Task: estimate the PET-OMAD-S (machine-learned potential) result for B1 ZrN ([110] axis strained uniaxially by -1%).
Answer: energy relative to the unstrained cell 1.114 meV/atom and uniaxial stress, positive in tension -3.015 GPa

Q: What does SCAN give for CrTeO₆ (space group P4mm) (remark: doubtful)?
A: The density of states within about 0.2 eV of the Fermi level is 0.081 states/eV per atom.

Q: What does PET-OMat-S (machine-learned potential) give for HfZrCr₃N₅ (space group Imm2)?
A: The volume is 10.2 Å³ per atom.

Task: estimate the B3PW91 result for Cd₄Se₃Te (space group P3m1).
Answer: calculated smallest direct gap 1.139 eV

Task: estimate the DFT-PBEsol result for Ti2GeSi3 (space group C222) (+1.8% shear strain between [010] and [001]).
Answer: density of states within about 0.4 eV of the Fermi level 0.362 states/eV per atom, energy relative to the unstrained cell 1.163 meV/atom and shear stress 1.429 GPa

Q: What does DFT-PBE give for KLaHf₂O₆ (space group C2/m)?
A: The mean distance from the La site to its 6 nearest neighbours is 2.440 Å.

Q: What does MACE-MPA-0 (machine-learned potential) give for La₂ScGaO₆ (space group P4/mmm)?
A: The energy of formation is -3.13 eV per atom.

Q: What does DFT-PBEsol give for Pb₃Si₅C₄ (space group P3m1) (at p = 4 GPa)?
A: The density of states within about 0.4 eV of the Fermi level is 0.197 states/eV per atom.

Q: What does optB88-vdW give for MoN (space group P6₃/mmc)?
A: The density of states within about 0.2 eV of the Fermi level is 0.390 states/eV per atom.

Q: What does DFT-PBE give for AgIn₄AuSn₄ (space group C2)?
A: The energy of formation is -0.04 eV per atom.

Task: estimate the DFT-PBE result for Cu3CSe (space group Amm2) (+0.8% uniaxial strain along [010]).
Answer: lattice constant a 3.977 Å, lattice constant b 6.184 Å, lattice constant c 5.312 Å, density 7.159 g/cm³, mean distance to the nearest neighbour 2.118 Å and shortest distance from Cu to its first shell of neighbours 2.005 Å

Task: estimate the DFT (LDA) result for FePd₂Pt (space group Pmmm).
Answer: density of states within about 0.2 eV of the Fermi level 1.011 states/eV per atom, mean Fermi velocity 3.086 10⁵ m/s, spin polarisation near the Fermi level -27.81 % and largest spin moment on one atom 2.982 μB

Q: What does PBE+U give for Gd₂Co₃Zn₉ (space group Cmcm)?
A: The lattice constant a is 12.53 Å, the lattice constant b is 7.764 Å and the lattice constant c is 9.207 Å.

Q: What does DFT-HSE06 give for In₂Ga₂Se₃Te (space group P3m1)?
A: The calculated band gap is 0.64 eV.

Q: What does DFT-r2SCAN give for ScAuGe (space group P6₃mc) ((11-20)-plane biaxial strain: +3%, cell clamped out of plane)?
A: The energy relative to the unstrained cell is 22.22 meV/atom and the mean in-plane stress, positive in tension is 6.088 GPa.

Q: What does PBE+D2 give for ZnSnO₂ (space group P4mm) (at p = 6 GPa) (remark: doubtful)?
A: The hole mass (harmonic mean over directions) is 0.490 m_e.

Q: What does MACE-MPA-0+D3(BJ) (machine-learned potential) give for CsBSe₃ (space group P2₁/c) ([010] axis strained uniaxially by -3%)?
A: The energy relative to the unstrained cell is 1.561 meV/atom and the uniaxial stress, positive in tension is -0.584 GPa.

Q: What does PBE+D3(BJ) give for In₂TeSe (space group R3m)?
A: The lattice constant a is 4.187 Å, the lattice constant c is 25.39 Å, the density is 5.638 g/cm³ and the mean distance to the nearest neighbour is 2.756 Å.

Q: What does DFT-PBE give for Fe2PtPd (space group Pmmm) (on the lattice of Fe2PtNi)?
A: The net moment is 1.57 μB per atom.

Q: What does PET-OMat-S (machine-learned potential) give for PbCdSSe (space group P6₃mc) ([0001] axis strained uniaxially by -1.5%)?
A: The volume is 29.6 Å³ per atom.

Q: What does PET-OMAD-S (machine-learned potential) give for Ti10Ge5Si (space group Amm2) (+3% biaxial strain in the (100) plane, other dimensions held)?
A: The energy relative to the unstrained cell is 28.88 meV/atom and the mean in-plane stress, positive in tension is 9.276 GPa.

Task: estimate the DFT-PBE result for CoPd3Si4 (space group Pm) (on the lattice of CoNi3Si4).
Answer: calculated band gap 0.00 eV

Task: estimate the DFT-r2SCAN result for Hf₅ZrC₂N₄ (space group P-3m1).
Answer: density of states within about 0.4 eV of the Fermi level 0.250 states/eV per atom

Q: What does DFT-PBE give for InAuCuSn (space group P3m1)?
A: The density of states within about 0.2 eV of the Fermi level is 0.326 states/eV per atom and the mean Fermi velocity is 10.68 10⁵ m/s.